First-principles data

crystal  case  method  remark  result
the reaction Mo(NH2)(HI)I* → Mo(NH2)I* + HI* on Mo/N-terminated β-Mo2N(001)  -  rev-vdW-DF2  this method missed its lab check  forward activation barrier from the adsorbed reactant 0.32 eV
reaction Ru(tmm)(CO)2* → Ru(tmm)(CO)* + CO* on Ru(10-11)  tmm: trimethylenemethane  r²SCAN+rVV10//rev-vdW-DF2  the same calculation in rev-vdW-DF2 missed its lab check  forward activation barrier from the adsorbed reactant 0.45 eV
decomposition CHCHCHCHCH* → CHCHCCHCH* + H* over Si-terminated PtSi(011), indexed with b < a < c  -  rev-vdW-DF2  this method missed its lab check  forward activation barrier from the adsorbed reactant 0.84 eV
the reaction SiHN(C(CH3)(NCH3))(CH3)* → SiN(C(CH3)(NCH3))(CH3)* + H* on Sc/Si-terminated ScSi(010) (axes c < a < b)  -  optB88-vdW//rev-vdW-DF2  the same calculation in rev-vdW-DF2 missed its lab check; the program warned about an electronic state  forward activation barrier from the adsorbed reactant 0.42 eV
bond scission of adsorbed CF₂ that gives CF* and F* on cobalt (0001)  -  r²SCAN+rVV10//rev-vdW-DF2  the same calculation in rev-vdW-DF2 missed its lab check  forward activation barrier from the adsorbed reactant 0.27 eV
bond scission of adsorbed CH₂CO that gives CH₂C* and O* on molybdenum (110)  -  rev-vdW-DF2  this method missed its lab check  forward activation barrier from the adsorbed reactant 0.46 eV; transition-state energy relative to the gas-phase reactant -2.36 eV
H atom transfer from adsorbed CH₃O to the Al-terminated Al₃Ta(110) surface, leaving HCHO*  -  optB88-vdW//rev-vdW-DF2  the same calculation in rev-vdW-DF2 missed its lab check  forward activation barrier from the adsorbed reactant 1.97 eV
the reaction AlClI* → AlI* + Cl* on Al-terminated Al3Ti(110)  -  RPBE//rev-vdW-DF2  -  forward activation barrier from the adsorbed reactant 0.37 eV
bond scission of adsorbed SiH₂F that gives SiH₂* and F* on rhodium (211)  -  RPBE//rev-vdW-DF2  a bond is so stretched that an adsorbate may be little more than its pieces; only an estimate, as no saddle converged  forward activation barrier from the adsorbed reactant 1.21 eV
elementary step Al(CH₃)ClI* + * → Al(CH₃)I* + Cl* on θ-CuAl₂(001) with Al termination  -  optB88-vdW//rev-vdW-DF2  the same calculation in rev-vdW-DF2 missed its lab check  forward activation barrier from the adsorbed reactant 0.36 eV; transition-state energy relative to the gas-phase reactant -1.55 eV
F atom transfer from adsorbed SiHF₃ to the Si-terminated Mo₃Si(110) surface, leaving SiHF₂*  -  r²SCAN+rVV10//rev-vdW-DF2  the same calculation in rev-vdW-DF2 missed its lab check  forward activation barrier from the adsorbed reactant 0.90 eV; transition-state energy relative to the gas-phase reactant -0.02 eV
the reaction C2H2* → 2 CH* on Ni/Si-terminated NiSi(111)  -  optB88-vdW//rev-vdW-DF2  the same calculation in rev-vdW-DF2 missed its lab check  forward activation barrier from the adsorbed reactant 1.70 eV; transition-state energy relative to the gas-phase reactant -1.02 eV
the reaction CH3CH* → CH3C* + H* on Al/Ir-terminated IrAl(110)  -  rev-vdW-DF2  this method missed its lab check  forward activation barrier from the adsorbed reactant 0.56 eV
the reaction Co(iPr-amd)2* → Co(iPr-amd)* + iPr-amd* on Al/Co-terminated CoAl(110)  iPr-amd: N,N'-diisopropylacetamidinate  RPBE//rev-vdW-DF2  the program warned about an electronic state; the saddle has no imaginary mode on a rigid slab; may be bound too weakly, as this method favours another spin; DFT didn't follow the whole path; the reactant is unbound in this method, so this means little  forward activation barrier from the adsorbed reactant 1.41 eV
reaction IrCp(CO)2* → IrCp(CO)* + CO* on Ir(211)  -  r²SCAN+rVV10//rev-vdW-DF2  the same calculation in rev-vdW-DF2 missed its lab check; a pose with a barely broken bond is lower; it probably has a faster way to split  forward activation barrier from the adsorbed reactant 0.06 eV
reaction HCl* → Cl* + H* on Al/Ni-terminated NiAl(110) precovered with 8.5 Cl per nm²  in-plane cell area 0.94 nm²  r²SCAN+rVV10//rev-vdW-DF2  the same calculation in rev-vdW-DF2 missed its lab check on clean surfaces' barriers; the barrier may be too high, as the path starts above the reactants' lowest state  forward activation barrier from the adsorbed reactant 1.03 eV; reverse reaction barrier with respect to separately adsorbed products 0.88 eV; transition-state energy relative to the gas-phase reactant 0.88 eV; coverage-induced shift of the transition-state energy from its clean-surface value, both relative to the gas phase 0.98 eV
the reaction AlBr2* → AlBr* + Br* on Al-terminated γ-TiAl(110)  -  r²SCAN+rVV10//rev-vdW-DF2  the same calculation in rev-vdW-DF2 missed its lab check; the slab's lower magnetic state isn't used  forward activation barrier from the adsorbed reactant 0.33 eV
decomposition of surface-bound Ti(CH₃)₂ to surface-bound Ti(CH₃) and CH₃ on silicon-terminated C54-TiSi₂(111)  -  r²SCAN+rVV10//rev-vdW-DF2  the same calculation in rev-vdW-DF2 missed its lab check; the saddle is mainly another motion than the bond's breaking  forward activation barrier from the adsorbed reactant 0.55 eV
the reaction SiH3SiH2* → SiH3* + SiH2* on Si-terminated TiSi(210) (axes b < c < a)  -  rev-vdW-DF2  this method missed its lab check  forward activation barrier from the adsorbed reactant 0.90 eV
elementary step Ir(CH₂CHCH₂)(CO)* → Ir(CO)* + CH₂CHCH₂* on Si-terminated IrSi(011) (b < a < c setting)  -  RPBE//rev-vdW-DF2  -  forward activation barrier from the adsorbed reactant 0.34 eV
the reaction AlH2(Me-amd)* → AlH2* + Me-amd* on Al/Sc-terminated Al3Sc(111)  Me-amd: N,N'-dimethylacetamidinate  r²SCAN+rVV10//rev-vdW-DF2  the same calculation in rev-vdW-DF2 missed its lab check; DFT didn't follow the whole path  forward activation barrier from the adsorbed reactant 0.38 eV; transition-state energy relative to the gas-phase reactant -1.18 eV
the reaction WOCl4* → WCl4* + O* on Si-terminated tetragonal WSi2(112)  -  optB88-vdW//rev-vdW-DF2  the same calculation in rev-vdW-DF2 missed its lab check; the surface itself rearranges; a lower path, on which other bonds change too, may exist; a reactant or product has no intact minimum  forward activation barrier from the adsorbed reactant 1.13 eV; transition-state energy relative to the gas-phase reactant -1.28 eV
Ti(NH₂)I₃(ad) → Ti(HI)(NH)I₂(ad) on TiN(100) (N/Ti-terminated)  -  rev-vdW-DF2  this method missed its lab check  forward activation barrier from the adsorbed reactant 2.46 eV
H atom transfer from adsorbed CH₃C(CH₂)NH₂ to the Si-terminated NiSi₂(111) surface, leaving CH₃C(CH₂)NH*  -  optB88-vdW//rev-vdW-DF2  the same calculation in rev-vdW-DF2 missed its lab check  forward activation barrier from the adsorbed reactant 0.59 eV; transition-state energy relative to the gas-phase reactant -0.56 eV
CH₂NH₂(a) → CH₂NH(a) + H(a) on the Si-terminated (112) face of the tetragonal polymorph of MoSi₂  -  RPBE//rev-vdW-DF2  the surface itself rearranges  forward activation barrier from the adsorbed reactant 1.28 eV
the reaction C2H4* → CH2CH* + H* on Ni(111)  -  optB88-vdW//rev-vdW-DF2  the same calculation in rev-vdW-DF2 missed its lab check  forward activation barrier from the adsorbed reactant 0.66 eV; transition-state energy relative to the gas-phase reactant -0.35 eV
reaction Si(CH3)2(N(C(CH3)(NCH3))(CH3))* → Me-amd* + Si(CH3)2* on Cu(111)  Me-amd: N,N'-dimethylacetamidinate  r²SCAN+rVV10//rev-vdW-DF2  the same calculation in rev-vdW-DF2 missed its lab check  forward activation barrier from the adsorbed reactant 0.66 eV
the reaction SiFCH3* → CH3* + SiF* on Si-terminated NbSi2(10-12)  -  r²SCAN+rVV10//rev-vdW-DF2  the same calculation in rev-vdW-DF2 missed its lab check  forward activation barrier from the adsorbed reactant 0.92 eV
the reaction TiI* → Ti* + I* on Si/Ti-terminated Ti5Si3(0001)  -  optB88-vdW//rev-vdW-DF2  the same calculation in rev-vdW-DF2 missed its lab check; the saddle has no imaginary mode on a rigid slab  forward activation barrier from the adsorbed reactant 0.11 eV
bond scission of adsorbed WCl₂ that gives WCl* and Cl* on tungsten (110)  -  r²SCAN+rVV10//rev-vdW-DF2  the same calculation in rev-vdW-DF2 missed its lab check  forward activation barrier from the adsorbed reactant 0.80 eV
bond scission of adsorbed SiF₂CH₃ that gives CH₃* and SiF₂* on the Si-terminated (101̄2) surface of TaSi₂  -  rev-vdW-DF2  this method missed its lab check  forward activation barrier from the adsorbed reactant 0.66 eV
Co(CH₂CHCH)* ⟶ Co* + CH₂CHCH* dissociation on the Si-terminated (111) facet of CoSi₂  -  optB88-vdW//rev-vdW-DF2  the same calculation in rev-vdW-DF2 missed its lab check; the barrier may be too low, as DFT didn't follow the whole path  forward activation barrier from the adsorbed reactant 0.65 eV